DFT results

H<sub>2</sub>(ads) → 2 H(ads) on Rh(111) with 11.9 preadsorbed O atoms per nm², 1.01 nm² cell by optB88-vdW//rev-vdW-DF2 (remark: the same calculation in rev-vdW-DF2 missed its lab check on clean surfaces' barriers) → activation energy from the adsorbed reactant 0.25 eV, reverse barrier referenced to the products adsorbed separately 0.31 eV, E<sub>TS</sub> − E(gas-phase reactant) 0.18 eV, transition-state destabilisation relative to the clean surface, both energies referenced to the gas (positive = less stable) 0.53 eV
CHC* → CH* + C* on Mo(321) by optB88-vdW//rev-vdW-DF2 (remark: the same calculation in rev-vdW-DF2 missed its lab check) → activation energy from the adsorbed reactant 1.34 eV
reaction Ru(CH3)Cp(CO)* → Ru(CH3)(CO)* + (Cp)* on Ru(0001) by r²SCAN+rVV10//rev-vdW-DF2 (remark: the same calculation in rev-vdW-DF2 missed its lab check; DFT didn't follow the whole path) → activation energy from the adsorbed reactant 0.68 eV
the reaction IrO(CH2CHCHCH2)* → Ir(CH2CHCHCH2)* + O* on Ir(211) by RPBE//rev-vdW-DF2 (remark: the barrier may be far too high, as the path may not begin at the reactant's lowest pose) → activation energy from the adsorbed reactant 0.73 eV